DFT results

- rhombohedral CsAlC2O6 (R-3m): HSE06, of the electrons alone, at long wavelengths optical anisotropy Δn 0.132, RI 1.569
- orthorhombic stannous oxide (Cmce): G0W0 with spin-orbit coupling calculated bandgap energy 2.33 eV; vs expt.: SnO (P4/nmm): band gap 0.7 eV (indirect, approximate)
- Hf3N2S (P63/mmc): r2SCAN+rVV10 formation energy -1.81 eV per atom
- hexagonal Au5Mg (P-62m): phonons alone in r2SCAN, at 300 K r2SCAN electron mean free path at 300 K 16.8 nm
- orthorhombic GaPH2Cl2 (Imm2): r2SCAN+D4 V/N 19.8 Å3/atom
- YZnPO (R-3m): HSE06 hybrid DFT calculated bandgap energy 2.05 eV
- hexagonal caesium sulfide (P63/mmc): r2SCAN+rVV10 crystal density 4.47 g cm⁻³, formation energy with respect to competing phases 34 meV per atom, cohesive energy per atom 2.79 eV per atom; vs expt.: Cs2S (Pnma): density 4.19 g/cm³ (direct density measurement), cohesive energy 2.74 eV per atom (heats of formation)
- monoclinic TlAuSe2O8 (C2/m): r2SCAN meta-GGA V/N 15.6 Å3/atom